First-principles data

Formula; System; Functional; Remark; Energy difference from the wurtzite phase, E − E_wurtzite [meV per formula unit]
NaCl-type Zn0.67Mg0.33O with sodium substituting for 8.33% of the cations and charge-balancing vacancies at 4.17% of the oxygen positions; stress-free, one quasi-random Zn28Mg16Na4O46 cell; HSE06 on r²SCAN+rVV10 geometries; the same calculation in r2SCAN+rVV10 missed its lab check; 56.0
layered hexagonal (held flat) AlN with Be on 8.33% of the cation sites and Ti on 8.33% of the cation sites; stress-free, one quasi-random Al40Be4Ti4N48 cell; HSE06 on r²SCAN+rVV10 geometries; not checked against measurements; 158.1
zinc blende Al0.67Sc0.33N with Mg on 4.17% of the cation sites and Si on 4.17% of the cation sites; stress-free, one quasi-random Al28Sc16Si2Mg2N48 cell; LDA; not checked against measurements; 96.0
beryllium and zirconium co-doped GaN, rocksalt phase, at 25% and 25% of the cation sites, respectively; stress-free, one quasi-random Ga24Be12Zr12N48 cell; LDA; the same calculation in r2SCAN+rVV10 missed its lab check; 403.0
Zn/Hf co-substituted Al0.67Sc0.33N in the layered hexagonal phase, kept flat, with cation-site fractions of 8.33% and 8.33%, respectively; stress-free, one quasi-random Al24Sc16Hf4Zn4N48 cell; LDA; not checked against measurements; 12.1
zinc blende ZnO co-doped with 4.17% Li and 4.17% Sc on the cation sites; stress-free, one quasi-random Zn44Li2Sc2O48 cell; r²SCAN+rVV10; not checked against measurements; 28.1
Na/In co-substituted ZnO in the layered hexagonal phase, kept flat, with cation-site fractions of 4.17% and 4.17%, respectively; stress-free, one quasi-random Zn44Na2In2O48 cell; r2SCAN; not checked against measurements; 96.0
zinc blende GaN co-doped with 8.33% Be and 8.33% Hf on the cation sites; stress-free, one quasi-random Ga40Be4Hf4N48 cell; LDA; not checked against measurements; 3.8